Simulation summary

[r2SCAN+rVV10] rhombohedral H4 Li4 O1 [R3m, rhombohedral]: net magnetic moment μ = 0.00 Bohr magnetons per atom